Simulation summary

a-InGaZnO$_{4}$ (low density, 4.75 g/cc), O atom (bonded to 1 In and 2 Ga at 1.89 to 2.12 Å), quenched structure 5, no defects by LAK on r²SCAN geometries (remark: such values missed their lab check; a learned potential made the glass) -> ¹⁷O quadrupolar coupling constant C_Q 4.58 MHz